{"formula": "AgYSi", "sg": "P-62m", "xc": "DFT (PBEsol)", "volume per atom [Å^3/atom]": 19.3}
{"formula": "Cd2STe", "sg": "P3m1", "xc": "PET-OMat-S+D3(BJ) (machine-learned potential)", "volume per atom [Å^3/atom]": 29.8}